Calculated properties

| Crystal | Symmetry | Case | Functional | Remark | Result | measured |
|---|---|---|---|---|---|---|
| BeCu2SnTe4 | I-4 | - | HLE17 | - | average electron effective mass 0.22 m_0 | - |
| CdZn3S3Te | P3m1, trigonal | +1.5% [1-100] uniaxial strain | Stillinger-Weber (force field) | without LO-TO splitting | highest Γ-point phonon frequency 441 cm⁻¹ | - |
| CuHg2ScSe4 | I-4 | - | HSE06 hybrid DFT | - | calculated lowest direct band-gap energy E_dir 1.623 eV | - |
| HfTe | I41md, tetragonal | +4.5% [110]/[001] shear strain | r2SCAN meta-GGA | - | lowest optical phonon frequency at Γ (imaginary shown as negative) 93.08 cm⁻¹ | - |
| AgHg2GaTe4 | I-42m, tetragonal | - | HSE06 hybrid DFT | - | hole effective mass (harmonic mean over directions) 0.147 m_0 | - |
| Cs2CaCdSb2 | P-4m2, tetragonal | - | PET-OMAD-S (machine-learned potential) | - | bulk elastic modulus 18 GPa | - |
| Zr2B | R3m, rhombohedral | - | SevenNet-l3i5 (machine-learned potential) | without LO-TO splitting | highest Γ-point phonon frequency 649 cm⁻¹ | - |
| Nb2ReZn | P4/mmm, tetragonal | - | r2SCAN meta-GGA | - | ΔEf -0.1 eV/atom | - |
| NbVC | P4/nmm, tetragonal | - | PET-MAD-S 1.6 (machine-learned potential) | - | arithmetic mean of the Voigt and Reuss shear moduli 138.7 GPa; Young's modulus E in the Hill approximation 349.1 GPa; single-crystal elastic constant C11 427.1 GPa; single-crystal elastic constant C12 199.5 GPa; single-crystal elastic constant C13 129.4 GPa; single-crystal elastic constant C33 406.2 GPa | - |
| strontium molybdate (SrMoO4) | I41/amd, tetragonal | - | GGA-PBEsol | - | ΔEf -2.6 eV/atom | SrMoO4 (I41/a): formation enthalpy -370.3 kcal/mol, or -2.676 eV/atom (298 K) |
| MoSeTe | R3m, rhombohedral | -1.5% (0001) biaxial strain | TM | - | calculated lowest direct band-gap energy E_dir 1.451 eV | - |
| AgBiF4 | P4/mmm, tetragonal | - | r2SCAN meta-GGA | - | ΔEf -2.1 eV/atom | - |